Within rev-vdW-DF2//r2SCAN+rVV10, the reaction Hf(NMe2)4 → HfC8H24N4(H)* (in which the surface's O-H bond parts, with what it took from the surface in brackets; Hf(NMe2)4 = tetrakis(dimethylamido)hafnium) at a full inhibitor layer of pinacolborane (bound by HBpin + H* → BC6H12O2* + H2; 3.3 per nm²), less one molecule per cell, on OH-terminated amorphous HfO2 (6.7 OH nm⁻²) (1.19 nm² cell) (remark: not checked against measurements; one patch of a glass that a learned potential made) is found to have an E(adsorbed products) − E(separated reactants) of -0.26 eV.